Simulation summary

We ran a hydrogen-like model (on r²SCAN+rVV10's band mass) on interstitial H in CaHgMo2O8 (space group I-4) (remark: a hydrogen-like estimate) and found that its interstitial hydrogen's donor level below the conduction-band bottom, by HSE06 is 0.05 eV and its defect's deepest level by HSE06, from the nearer band edge is 0.05 eV.
We ran r²SCAN on the (10-12) facet of Al3La (space group P63/mmc) and found that its work function is 3.1 eV.
When HfN2Sc (space group P63/mmc) is calculated with r²SCAN, the energy of formation is -2.0 eV/atom.
When the (10-13) facet of Hf5I36Mg6Pt (space group P321) is calculated with r²SCAN, the surface energy is 0.1 J/m2.
When HfNi6Zr (space group P63/mmc) is calculated with r²SCAN, the volume is 13 Å³/atom.
We ran r²SCAN on AuBa2Cu4La (space group R-3m) and found that its net moment is 0.0 μB/atom.
We ran r²SCAN on TiAl3 (space group I4/mmm) and found that its energy of formation is -0.4 eV/atom. Measurements on TiAl3 (DO22, I4/mmm) find a formation enthalpy of -146.4 kJ/mol (298 K).
We ran r²SCAN on BiLiS2 (space group Cmme) and found that its electronic permittivity by r2SCAN is 9.35.